DFT results

According to r²SCAN+rVV10, HoOBr in P4/nmm, tetragonal (orbitals: Br Ho O) (remark: 4f moments left out) has an isolated-layer net areal moment density m/A of 0 μB per nm².